| Formula | Space group | Case | Functional | Remark | Specific surface energy [J m-2] |
|---|---|---|---|---|---|
| TaMgLaCaO6 | P21, No. 4 | (11-2) face | DFT-r2SCAN | - | 1.4 |
| Ba5In6O14 | Cmc21 | (221) surface | DFT-r2SCAN | perhaps lowered by a distortion | 0.8 |
| ZnGaSbTe | R3m | (11-20) surface | r2SCAN+rVV10 | - | 0.6 |
| Tl4Mg7La3 | C2/m, No. 12 | (100) face | DFT-r2SCAN | - | 0.9 |